crystal & space group & case & functional & theoretical band gap [eV] \\
\hline
ordered W$_{0.5}$Mo$_{0.5}$S$_2$ & - & two-dimensional (2D) nanosheet & HSE06@PBE & 2.38 \\
AlTaO4 & P-4m2 & at 6 GPa & HSE06@PBE & 5.11 \\